DFT results

- Bi5 Ga6 Sb1 [Cm]: BLYP enthalpy of formation -0.12 eV atom⁻¹
- Sn3SSeTe [P3m1]: MACE-MPA-0 (machine-learned potential) enthalpy of formation -0.37 eV atom⁻¹
- Hf1 N5 Ti2 V2 [R-3m]: revTPSS (remark: doubtful: it includes the strain energy of another functional's geometry) enthalpy of formation -1.49 eV atom⁻¹
- As2 In3 N1 [Imm2]: PBEsol enthalpy of formation -0.04 eV atom⁻¹
- Cd4 Ni2 Pr3 Tm2 [Pbam]: PBE enthalpy of formation -0.36 eV atom⁻¹
- lead pyrovanadate (Pb₂V₂O₇) [Imma]: PBE+U enthalpy of formation -2.00 eV atom⁻¹ [lab value: Pb2V2O7 (P21/c): formation enthalpy = -509.9 kcal/mol (powder, 298.15 K, from the elements, solution calorimetry)]
- hexagonal Ni₂In [P6₃/mmc]: PBE enthalpy of formation -0.03 eV atom⁻¹
- Be1 Se2 Zn1 [P3m1]: PBEsol enthalpy of formation -0.69 eV atom⁻¹
- F12 Na4 Si1 V1 [R-3m]: PBEsol enthalpy of formation -2.89 eV atom⁻¹
- Zr3TiO6Se2 [Pm]: RPBE (remark: doubtful: it includes the strain energy of another functional's geometry) enthalpy of formation -2.52 eV atom⁻¹
- In2 Ni1 Pd1 [P2₁/m]: SevenNet-l3i5 (machine-learned potential) enthalpy of formation -0.30 eV atom⁻¹
- C3 Hf1 Ta1 W1 [Imm2]: MACE-MPA-0 (machine-learned potential) enthalpy of formation -0.56 eV atom⁻¹
- Eu2 Lu1 Ni2 P3 [Cmcm]: PBE+U enthalpy of formation -0.97 eV atom⁻¹
- C1 O4 Si1 [P2₁]: SCAN (remark: doubtful: it includes the strain energy of another functional's geometry) enthalpy of formation -1.97 eV atom⁻¹
- Cs5Sr2As3 [I4/mmm]: PBE enthalpy of formation -0.53 eV atom⁻¹
- spinel cadmium indate [Fd-3m]: PW91 enthalpy of formation -1.47 eV atom⁻¹